gaseous MgBr2, name: magnesium dibromide / binary-encounter-Bethe (BEB) theory on G0W0 levels//ωB97X-D3(BJ) (remark: this method missed its lab check) / peak total electron-impact ionization cross section: 11.4 Å²
gaseous GaH2(NMe3), name: dihydrido(trimethylamine)gallium / binary-encounter-Bethe (BEB) theory on G0W0 levels//ωB97X-D3(BJ) (remark: this method missed its lab check) / peak total electron-impact ionization cross section: 15.7 Å²